Calculated properties

## Zr3C2 [R3m]
DFT (PBE) results
remark: doubtful: the average over energy may be far from the value at the Fermi level itself, and can even change the other way
electronic DOS in a window of about ±0.4 eV centered on the Fermi energy: 0.445 states/eV per atom